We ran HISS on an O vacancy with added F near the interface of orthorhombic Hf$_{0.5}$Zr$_{0.5}$O$_2$(100) on amorphous Al$_2$O$_3$ (0.7 Å from interface 1 on the amorphous Al$_2$O$_3$ side) (remark: one site in one model; shallow levels aren't counted) and found that its stable charge across the gap of orthorhombic Hf0.5Zr0.5O2 is 1 e.